Computed values

| Compound | Space group | Case | Method | Remark | Result |
|---|---|---|---|---|---|
| příbramite (copper antimony diselenide) | No. 62 | - | DFT-r2SCAN | - | longest Cu bond length in the first coordination shell 2.418 Å |
| SnCu₂Ag | No. 38 | (100)-plane biaxial strain: -1.5% | DFT-PBEsol | - | longest Cu bond length in the first coordination shell 2.965 Å |
| BiInCu₆ | No. 25 | (001)-plane biaxial strain: +1.5% | DFT-PBE | - | longest Cu bond length in the first coordination shell 3.222 Å; strain perpendicular to the (001) plane -2.029 % |
| Na2Cu2TeO6 | C2/m | +0.5% uniaxial strain along [001] | DFT-PBEsol | - | longest Cu bond length in the first coordination shell 1.981 Å; mean lateral strain ε_lat -0.063 % |
| CuAg₂Co | No. 40 | uniaxial strain ε = -1% along [010] | DFT-PBEsol | - | longest Cu bond length in the first coordination shell 2.966 Å; mean lateral strain ε_lat 0.369 % |
| silver copper sulfide (AgCuS) | No. 63 | uniaxial strain ε = +1.2% along [100] | DFT-r2SCAN | - | longest Cu bond length in the first coordination shell 2.291 Å; mean lateral strain ε_lat -0.573 % |
| SnCuAg₂ | No. 25 | uniaxial strain ε = +1% along [010] | DFT-PBEsol | - | longest Cu bond length in the first coordination shell 2.975 Å; mean lateral strain ε_lat -0.365 % |
| NiCuRu₂ | No. 47 | (001)-plane biaxial strain: -1.5% | DFT-PBEsol | - | longest Cu bond length in the first coordination shell 2.610 Å; strain perpendicular to the (001) plane 2.082 % |
| W₂InCuO₈ | No. 3 | uniaxial strain ε = +2% along [001] | DFT-PBEsol | - | longest Cu bond length in the first coordination shell 2.310 Å |
| Cu2SiP2 | Pmmm | at 5 GPa | DFT-r2SCAN | - | longest Cu bond length in the first coordination shell 2.589 Å; volume strain εV -4.611 % |
| Sn₂CuAu | No. 164 | uniaxial strain ε = +3.6% along [0001] | DFT-PBEsol | doubtful | longest Cu bond length in the first coordination shell 2.713 Å; mean lateral strain ε_lat -1.178 % |
| TiCu | Amm2 | -2% uniaxial strain along [100] | DFT-r2SCAN | - | longest Cu bond length in the first coordination shell 2.873 Å; mean lateral strain ε_lat 0.682 % |
| Sn₂CuAuNi₄ | No. 38 | uniaxial strain ε = -0.5% along [100] | DFT-PBEsol | - | longest Cu bond length in the first coordination shell 2.833 Å; mean lateral strain ε_lat 0.207 % |
| Cu₃Ni₂ | No. 12 | (001)-plane biaxial strain: -2% | DFT-PBE | - | longest Cu bond length in the first coordination shell 2.597 Å; strain perpendicular to the (001) plane 2.233 % |
| CuSbS₂O₈ | No. 6 | (001)-plane biaxial strain: -0.8% | DFT-PBEsol | - | longest Cu bond length in the first coordination shell 2.002 Å; strain perpendicular to the (001) plane 0.323 % |
| CuZr2 | C2/m | -3.6% biaxial strain in the (010) plane | DFT-PBEsol | - | longest Cu bond length in the first coordination shell 3.359 Å; strain perpendicular to the (010) plane 4.799 % |
| Sn₄Cu₃Au | No. 12 | (001)-plane biaxial strain: +1.6% | DFT-PBEsol | - | longest Cu bond length in the first coordination shell 2.810 Å; strain perpendicular to the (001) plane -1.368 % |
| Sn₂NiCu₅ | No. 25 | uniaxial strain ε = -1.2% along [001] | DFT-r2SCAN | - | longest Cu bond length in the first coordination shell 2.915 Å; mean lateral strain ε_lat 0.428 % |
| In3Cu5O4 | Cm | at 4.5 GPa | DFT-r2SCAN | - | longest Cu bond length in the first coordination shell 1.871 Å; volume strain εV -5.304 % |
| Sn₂Zn₃Cu | No. 25 | - | DFT-PBEsol | - | longest Cu bond length in the first coordination shell 2.902 Å |
| Cu₄NbTi | No. 38 | - | DFT-r2SCAN | - | longest Cu bond length in the first coordination shell 2.902 Å |
| CuK₂As | No. 63 | (001)-plane biaxial strain: -1.5% | DFT-PBE | - | longest Cu bond length in the first coordination shell 2.352 Å; strain perpendicular to the (001) plane 1.386 % |
| Cu₄CaLi | No. 65 | (100)-plane biaxial strain: +0.5% | DFT-PBE | - | longest Cu bond length in the first coordination shell 3.046 Å; strain perpendicular to the (100) plane -0.377 % |
| Sn₃Cu₁₂Sb | No. 25 | - | DFT-r2SCAN | - | longest Cu bond length in the first coordination shell 3.049 Å |
| Ag5CuSn2 | Pmm2 | +3% uniaxial strain along [100] | DFT-r2SCAN | - | longest Cu bond length in the first coordination shell 2.975 Å; mean lateral strain ε_lat -1.098 % |
| Cu₂Co₃ | No. 71 | - | DFT (LDA) | - | longest Cu bond length in the first coordination shell 2.467 Å |
| Al₈Cu₂PtRu | No. 5 | (001)-plane biaxial strain: +0.5% | DFT-PBE | - | longest Cu bond length in the first coordination shell 2.644 Å; strain perpendicular to the (001) plane -0.623 % |
| CuPd5P2As2 | Fmm2 | -2.4% biaxial strain in the (010) plane | DFT-PBEsol | - | longest Cu bond length in the first coordination shell 2.847 Å; strain perpendicular to the (010) plane 2.782 % |
| Ag3CuNi2Sn2 | Pm | +2% uniaxial strain along [001] | DFT-r2SCAN | - | longest Cu bond length in the first coordination shell 2.923 Å; mean lateral strain ε_lat -0.739 % |
| cuprous chromite (CuCrO₂) | No. 12 | (001)-plane biaxial strain: +1% | DFT-PBEsol | - | longest Cu bond length in the first coordination shell 1.837 Å; strain perpendicular to the (001) plane -0.618 % |
| SnMnCu₂ | No. 63 | - | DFT-r2SCAN | - | longest Cu bond length in the first coordination shell 3.027 Å |
| CuBaF₄ | No. 36 | uniaxial strain ε = -2% along [001] | DFT-PBEsol | - | longest Cu bond length in the first coordination shell 2.190 Å; mean lateral strain ε_lat 0.700 % |